[GGA-PBE] Ge4H, sheet, with F for the outermost H (remark: doubtful): distance from a substituted site to the nearest host atom in the film = 1.753 angstrom
[GGA-PBEsol] Mo1 W1, thin (010)-oriented layer, ~9 Å thick ({110} of the parent cubic lattice), outermost Mo replaced by Ta (remark: doubtful: the result may have an error that comes from the set-up or the analysis): distance from a substituted site to the nearest host atom in the film = 2.725 angstrom
[GGA-PBEsol] nickel (Ni), thin (111)-oriented layer, ≈10 Å thick, Ni → Au substitution at the outermost Ni sites (remark: doubtful): distance from a substituted site to the nearest host atom in the film = 2.842 angstrom
[GGA-PBEsol] MgPb, (100) film, about 11 Å thick (on the ordered crystal's own axes), with In for the outermost Mg (remark: doubtful: the result may have an error that comes from the set-up or the analysis): distance from a substituted site to the nearest host atom in the film = 3.199 angstrom